Computed values

* CuAuGa2S4 in I-4, on the lattice of CuAuAl2S4: hybrid DFT (HSE06) calculated lowest direct bandgap 1.692 eV
* In2O7Ti2 in C2/m, no. 12: r2SCAN+D3(BJ)-ATM volume per atom 13.6 Å3/atom